Calculated properties

Within r2SCAN ΔSCF on r2SCAN+rVV10 geometries, an N atom (in C4H12N2Ti; bonded to 2 C and Ti; accepting an H bond from O; one of 2 alike) of the adsorbed product of the step O-H* + O-Ti(NMe2)3* → (O)2Ti(NMe2)2* + HNMe2 (earlier: Ti(NMe2)4 binds at O-H and loses NMe2 as HNMe2) on hydroxylated hexagonal La2O3(0001), with 10.0 OH per nm² (coverage 0.83 per nm²) (remark: not checked against measurements; one of several forms of this termination; the surface is metastable, as it has a lower form; the product may have lower forms) is found to have an initial-state part of the N 1s shift (relative to N bonded to 2 C and Ti in gaseous Ti(NMe2)4) of -0.59 eV. Within r2SCAN ΔSCF on r2SCAN+rVV10 geometries, an N atom (bonded to 2 H, and to Ti of the surface) of intact adsorbed NH2 on (111)-oriented TiN with one NH on every N site of the next growth layer (θ = 1.08 nm⁻²) (remark: not checked against measurements; an idealized termination; at best metastable, as a reacted form is lower; a bond of the surface opens) is found to have an initial-state N 1s binding energy shift (vs. N bound to 3 H in gaseous NH₃, work function of the adsorbate-free surface added) of -0.68 eV.